Simulation summary

When Bi substituting for Ge in GeSi4C in P3m1 (under -2% of biaxial strain in the (0001) plane (on the ordered crystal's own axes), 1 in 4) is calculated with PBE, the electronic density of states near the Fermi level (within about 0.4 eV) is 0.215 states/eV per atom.

When Ti4TaNbRu6 in Amm2 is calculated with MS2 (remark: doubtful), the electronic density of states near the Fermi level (within about 0.4 eV) is 0.515 states/eV per atom.

When TaNbTiVO8 in Cm is calculated with r2SCAN, the electronic density of states near the Fermi level (within about 0.4 eV) is 0.279 states/eV per atom, the near-EF spin polarization is 56.27 % and the largest atomic spin magnetic moment is 1.463 μ_B.

We ran rVV10 on neutral P_Fe in LaFe4P12 in Im-3 (supercell of 34 atoms) (remark: doubtful: the average over energy may be far from the value at the Fermi level itself, and can even change the other way) and found that its electronic density of states near the Fermi level (within about 0.4 eV) is 0.139 states/eV per atom.

We ran LAK on Zr_Ti in osbornite (titanium nitride) (25% Zr-doped) and found that its electronic density of states near the Fermi level (within about 0.4 eV) is 0.409 states/eV per atom.

When As_S in ordered NbS0.5Se1.5 in P3m1 (substituted fraction x = 1/4) is calculated with PBE+D2, the electronic density of states near the Fermi level (within about 0.4 eV) is 0.658 states/eV per atom.

When As substituting for Se in a sheet of NbSe2 (12.5% As) is calculated with PBEsol, the electronic density of states near the Fermi level (within about 0.4 eV) is 0.769 states/eV per atom.

We ran PBEsol on a 2D sheet of TaWS3Se (remark: doubtful) and found that its electronic density of states near the Fermi level (within about 0.4 eV) is 0.453 states/eV per atom.

We ran PBE on Ru2IrAg in Pmmm and found that its electronic density of states near the Fermi level (within about 0.4 eV) is 1.213 states/eV per atom.

When Ga_Sn (site 1 of 2) in Sn2WMoS8 in Pmm2 (substituted fraction x = 1/4) is calculated with r²SCAN+SOC, the electronic density of states near the Fermi level (within about 0.4 eV) is 0.337 states/eV per atom.

When Cl_C in VNbCN in R3m (substituted fraction x = 1/7) is calculated with AM05, the electronic density of states near the Fermi level (within about 0.4 eV) is 0.576 states/eV per atom.

We ran WC on alpha-tantalum hemicarbide and found that its electronic density of states near the Fermi level (within about 0.4 eV) is 0.274 states/eV per atom.

When MoReS3Se in P3m1 is calculated with PBE+D3(BJ) (remark: doubtful: the cell's symmetry or starting geometry may have kept it from a lower structure), the electronic density of states near the Fermi level (within about 0.4 eV) is 0.378 states/eV per atom.

When Hf_Nb in TiNbCuAl5 in P4/mmm (substituted fraction x = 1/4) is calculated with LAK, the electronic density of states near the Fermi level (within about 0.4 eV) is 0.623 states/eV per atom.

We ran r2SCAN on RuNiSi in Pm and found that its electronic density of states near the Fermi level (within about 0.4 eV) is 0.656 states/eV per atom.

When TaWS2Se2 in P3m1 is calculated with TPSS, the electronic density of states near the Fermi level (within about 0.4 eV) is 0.362 states/eV per atom.

When ordered Ba0.5Sr0.5Au5 in P6/mmm is calculated with PBEsol, the electronic density of states near the Fermi level (within about 0.4 eV) is 0.371 states/eV per atom.

We ran PBE on neutral W_Ge in WMoGeSi3 in Amm2 (supercell of 36 atoms) and found that its electronic density of states near the Fermi level (within about 0.4 eV) is 0.266 states/eV per atom.

When F_N (next to 3 Hf and 3 Zr) in HfZrTiN3 in P3m1 (substituted fraction x = 1/12) is calculated with LDA, the electronic density of states near the Fermi level (within about 0.4 eV) is 0.370 states/eV per atom.

We ran PBEsol on Cr substituting for Fe (next to 6 Fe and 2 Mn) in MnFe5 in P-3m1 (3.33% Cr) (remark: doubtful) and found that its electronic density of states near the Fermi level (within about 0.4 eV) is 1.083 states/eV per atom, its near-EF spin polarization is 41.14 %, its total magnetization of the cell is 66.08 μ_B and its largest atomic spin magnetic moment is 2.146 μ_B.

When a neutral Rh vacancy in BaRh2 in Fd-3m (24-atom cell) is calculated with r2SCAN (remark: doubtful: the average over energy may be far from the value at the Fermi level itself, and can even change the other way), the electronic density of states near the Fermi level (within about 0.4 eV) is 1.111 states/eV per atom.

When Pd8Sn3PbGe4 in Cm is calculated with PBE, the electronic density of states near the Fermi level (within about 0.4 eV) is 0.321 states/eV per atom and the E_mix (ref. Pd2SnGe and Pd2PbGe, both Pmn21) is 3.048 meV/atom.

We ran optB86b-vdW on S substituting for As in ScAlAs2 in R-3m (25% S) and found that its electronic density of states near the Fermi level (within about 0.4 eV) is 0.378 states/eV per atom.

When lithium osmate in R-3c is calculated with PBEsol, the electronic density of states near the Fermi level (within about 0.4 eV) is 0.562 states/eV per atom.

When Zn4ZrSb2As2 in P4/mmm is calculated with PBE, the electronic density of states near the Fermi level (within about 0.4 eV) is 0.270 states/eV per atom.

We ran PBEsol on Hf substituting for Nb in TiNbRu4Al2 in R-3m (1 in 4) (remark: doubtful) and found that its electronic density of states near the Fermi level (within about 0.4 eV) is 0.543 states/eV per atom.

When Bi_W (site 1 of 2) in tungsten mononitride in P63/mmc (25% Bi-doped) is calculated with LDA, the electronic density of states near the Fermi level (within about 0.4 eV) is 0.354 states/eV per atom.

We ran revPBE on Au_Co (site 1 of 2) in Co2NiAgAl4 in Pmmm (25% Au-doped) and found that its electronic density of states near the Fermi level (within about 0.4 eV) is 0.432 states/eV per atom, its near-EF spin polarization is -15.08 %, its total magnetization of the cell is 1.739 μ_B and its largest atomic spin magnetic moment is 0.749 μ_B.

When neutral Ga_As in Ga3AsSb2 in P3m1 (supercell of 24 atoms) is calculated with PBEsol, the electronic density of states near the Fermi level (within about 0.4 eV) is 0.225 states/eV per atom.

We ran AM05 on Sb_Ge (next to 4 Si) in ordered Si0.5Ge0.4Sn0.1 in R3m (25% Sb-doped) and found that its electronic density of states near the Fermi level (within about 0.4 eV) is 0.351 states/eV per atom.

We ran PBEsol on neutral Au_Cu in L12 Cu3Au in Pm-3m (supercell of 32 atoms) and found that its electronic density of states near the Fermi level (within about 0.4 eV) is 0.292 states/eV per atom.

When neutral V_Ce in CeNi2GaAs in I4mm (supercell of 25 atoms) is calculated with PBEsol (remark: doubtful: the average over energy may be far from the value at the Fermi level itself, and can even change the other way), the electronic density of states near the Fermi level (within about 0.4 eV) is 1.660 states/eV per atom.